First-principles data

CaPt$_2$Al$_2$ (space group P4/nmm) was studied in r²SCAN, where its net moment equals 0.0 μB/atom.

Within r²SCAN+rVV10, ZrGeTe$_3$Se (space group Cmc2$_1$) is found to have a net moment of 0.0 μB/atom.

HgTh$_2$N$_2$S$_2$ (space group P4$_2$/nmc) was studied in HSE, where its net moment equals 0.0 μB/atom.

KSnO$_2$F (space group Pmma) was studied in r²SCAN, where its net moment equals 0.0 μB/atom.

Within r²SCAN, Zr$_4$PdZn (space group I422) is found to have a net moment of 0.0 μB/atom.

Rb2SnO3 (space group Cmc21) was studied in optB86b-vdW, where its net moment equals 0.0 μB/atom.

KCuThSe3 (space group Cmcm) was studied in r²SCAN, where its net moment equals 0.0 μB/atom.

LiBiO$_2$ (space group P2/c) was studied in r²SCAN, where its net moment equals 0.0 μB/atom.

ReTc$_3$ (space group Pm-3m) was studied in r²SCAN, where its net moment equals 0.0 μB/atom.

Li$_{10}$Hf$_2$MoN$_8$ (space group P2$_1$/m) was studied in r²SCAN, where its net moment equals 0.0 μB/atom.

Li2TiGeO5 (space group P1) was studied in r²SCAN+rVV10, where its net moment equals 0.0 μB/atom.

Cs2SO4 (space group P-3m1) was studied in r²SCAN, where its net moment equals 0.0 μB/atom.

α-GeTe (space group R3m) was studied in rev-vdW-DF2, where its net moment equals 0.0 μB/atom.

Within r²SCAN, MoCo2Al2Ge3 (space group P-1) is found to have a net moment of 0.1 μB/atom.

Mg$_5$In (space group P-3m1) was studied in r²SCAN, where its net moment equals 0.0 μB/atom.

AsMn2SeTl (space group I4mm) was studied in r²SCAN+rVV10, where its net moment equals 0.0 μB/atom.